{"formula": "aqueous-phase deprotonation reaction [In(NO₃)(H₂O)₅]²⁺ → [In(NO₃)(OH)(H₂O)₄]⁺ + H⁺", "case": "ligand, in any protonation state: nitrate", "xc": "ωB97M-V/SMD//B3LYP-D4 with 12 explicit outer waters", "remark": "this method missed its lab check; the method's mean absolute error on like measurements is 1.6 log units", "dissociation constant (pKa, 25 °C)": 1.5, "standard molar Gibbs energy of reaction at 25 °C [kJ mol⁻¹]": 8.7}
{"formula": "antipolar orthorhombic (Pbca) HfO2 with Sc on 6.25% of the cation sites and compensating vacancies on 1.56% of the O sites", "case": "stress-free, one quasi-random Hf30Sc2O63 cell", "xc": "r2SCAN+rVV10", "mean atomic charge of Sc from Bader analysis [e]": 2.11, "mean atomic charge of Hf from Bader analysis [e]": 2.73, "mean atomic charge of O from Bader analysis [e]": -1.37}
{"formula": "SiCl₂* → SiCl* + Cl* on the Si-terminated tetragonal MoSi₂(112) surface", "xc": "harmonic transition-state theory on RPBE//rev-vdW-DF2", "remark": "the surface itself rearranges", "log10(k_rev/s⁻¹) at 300 °C, per site at unit coverages": 6.2}
{"formula": "Cu5 cluster adsorbed on clean AlN(10-10)", "case": "putative global minimum, unreacted with the surface", "xc": "PBEsol", "remark": "the same calculation in r2SCAN+rVV10 missed its lab check", "−E_form per atom of the adsorbed cluster, relative to isolated adatoms (positive = stable) [eV]": 0.82, "adatom detachment energy (one atom, final state an isolated adatom) [eV]": 1.23, "formation energy per atom relative to the bulk metal [eV]": 0.86, "E_bind per atom, free-atom reference (positive = stable) [eV]": 3.21, "reaction energy for dissociation into adsorbed fragments of 3 and 2 atoms [eV]": 1.08}
{"formula": "substitutional Si on the W sublattice at the (211) twin boundary in C11b WSi₂", "case": "substituting on the most open W site, one antisite atom per 0.85 nm²", "xc": "r²SCAN", "remark": "not checked against measurements", "E_seg relative to a substitutional site in bulk WSi₂ (negative if bound) [eV]": -1.85}
{"formula": "adsorbate-free Ge-terminated Si(001) surface with 2×1 periodicity", "case": "reaction SiH2Cl2(g) → SiH2Cl* + Cl* (dissociative adsorption; the two halves go to facing atoms of two dimer rows) at whichever two nearby dimer atoms give the lowest path (bare Ge and bare Ge), 2.36 nm² surface cell", "xc": "r2SCAN+rVV10", "Si-Ge bond length of the newly formed bond in the product [Å]": 2.38, "Cl-Ge bond length of the newly formed bond in the product [Å]": 2.23}
{"formula": "amorphous Ga2O3", "case": "O atom (bonded to 3 Ga; to 4 Ga without the defect; 3.35 Å from the defect) at interstitial H (charge +1; as a hydroxyl; nearest metals Ga at 2.5 Å, Ga at 2.6 Å, Ga at 2.6 Å, Ga at 3.2 Å and Ga at 3.3 Å)", "xc": "LAK on r2SCAN geometries", "remark": "such values missed their lab check; a learned potential made the glass", "C_Q (e²qQ/h) of ¹⁷O [MHz]": 3.23}
{"formula": "N on O's site in amorphous In-Ga-Zn oxide (In:Ga:Zn = 5:1:6)", "case": "at an O site originally bonded to Ga at 1.82 Å, In at 2.15 Å, In at 2.16 Å", "xc": "HSE06 (relaxed in HSE06)", "remark": "a learned potential made the glass; not checked against measurements, and a related check on crystals missed; one site in one model; may include the glass's own relaxation", "donor level (0/+) below E_c [eV]": 0.10, "acceptor level (−/0) below E_c [eV]": 0.26, "transition level (−/+) above E_v [eV]": 2.07, "donor level (0/+) above E_v [eV]": 2.15, "acceptor level (−/0) above E_v [eV]": 1.99}
{"formula": "amorphous gallium-zinc oxide (5:1 Ga:Zn)", "case": "O atom (bonded to 3 Ga; 3.55 Å from the defect) at an O vacancy holding one H (charge +1; as H on metal; the missing O was bonded to 3 Ga; nearest metals Ga at 1.8 Å, Ga at 2.2 Å, Ga at 2.4 Å, Ga at 3.3 Å and Ga at 3.5 Å)", "xc": "r²SCAN", "remark": "such values missed their lab check; a learned potential made the glass", "C_Q (e²qQ/h) of ¹⁷O [MHz]": 5.45, "asymmetry η_Q of the quadrupole coupling tensor": 0.33}
{"formula": "SiO₂-covered Si(001) (model #2)", "case": "Si atom (bonded to 1 H at 1.48 Å, 1 O at 1.62 Å and 2 Si at 2.30 to 2.31 Å; bonded to the added H; 2.3 Å into the Si from the interface) at a regular Si-Si bond with added H (charge 0; spin moment 1 μB; 1.8 Å into the Si from the interface) in a stack", "xc": "PBEsol ΔSCF on HSE06 geometries", "remark": "atoms' shifts narrowly missed their lab check; one small model of the interface; the mean of any spin-split line; atoms move off their sites; the passivant doesn't stay bonded at the defect; the named bond stays whole, and another breaks; the frozen core made Si's shifts 12% too large in test molecules", "Si 2p core-level shift relative to the mean binding energy inside defect-free Si [eV]": 0.56}
{"formula": "an isolated pair of neutral Ar and Ta atoms", "case": "lowest electronic state found, spin-unrestricted", "xc": "scalar-relativistic r2SCAN", "number of spin-up minus spin-down electrons with the atoms 1.3 Å apart": 3, "number of spin-up minus spin-down electrons with the atoms 1.4 Å apart": 3, "number of spin-up minus spin-down electrons with the atoms 1.5 Å apart": 3, "number of spin-up minus spin-down electrons with the atoms 1.6 Å apart": 3, "number of spin-up minus spin-down electrons with the atoms 1.8 Å apart": 3, "number of spin-up minus spin-down electrons with the atoms 2 Å apart": 3}
{"formula": "low-cristobalite SiO₂(101) with 4.9 single silanol groups per square nanometre", "case": "reaction O-Ru(C5H5)(CO)2* + H2O → O-Ru(OH)(CO)2* + CpH (co-reactant's ligand exchange; following O-H* + RuCpEt(CO)2 → O-Ru(C5H5)(CO)2* + C2H6; the grafted Ru is bonded to one O of the surface), 1.63 nm² surface cell", "xc": "r2SCAN+rVV10", "ΔZPE‡ (transition state minus adsorbed state) [eV]": -0.16, "zero-point correction to E_TS, with the separated reactants as the zero of energy [eV]": -0.04, "zero-point energy correction to the adsorption energy before reaction [eV]": 0.12, "change in zero-point energy from the separated reactants to the separated products [eV]": 0.00}